Crystal & Symmetry & Case & Functional & Remark & Result \\
\hline
Ru3CoNiAl5 & P4mm & - & DFT-r2SCAN & - & cell volume per atom 12.6 Å3/atom \\
Sn2TiTe2Se4 & C2/m, No. 12 & ε_biax = -3% in the (001) plane & SG4 & - & calculated bandgap 0.00 eV \\
Rb2NaCoH6 & P-3m1 & - & mBJ & - & median optical transition energy 9.866 eV \\
YSc2Al2N5 & C2/m & +1% biaxial strain in the (001) plane, other dimensions held & DFT (LDA) & - & calculated direct gap E_g,dir 1.045 eV \\
Pb2Cu2CoO2S2 & I4/mmm, No. 139 & - & MS0 & doubtful: the cells may be in different spin or electronic states, so their differences needn't come from the stated change & electronic DOS in a window of about ±0.2 eV centered on the Fermi energy 0.224 states/eV per atom; electron spin polarization in an energy window around E_F -68.74 %; largest atomic spin magnetic moment 2.082 μ_B \\
UCdO4 & R-3m, No. 166 & (0001) in-plane biaxial strain of +4.5%, no out-of-plane cell relaxation & DFT-PBEsol & - & effective mass of electrons 4.16 m_e \\
perovskite potassium zinc fluoride & Pm-3m, No. 221 & ε_biax = -1.2% in the (110) plane & PET-OMat-S (machine-learned potential) & - & E_strain 1.543 meV per atom; half-trace of the in-plane stress tensor (compression negative) -1.492 GPa \\
bromoform (CHBr3) & P63, No. 173 & - & MACE-MPA-0+D3(BJ) (machine-learned potential) & without LO-TO splitting & highest Γ-point phonon frequency 3097 cm⁻¹ \\